First-principles data

Crystal & Symmetry & Theory & Average nearest-neighbor distance at the 5-coordinate Cu site [angstrom] \\
\hline
Mg5CuO6 & Cm & DFT (PBEsol) & 2.048 \\
V$_4$Cu$_2$O$_{11}$ & C2/m, No. 12 & DFT (PBE) & 2.169 \\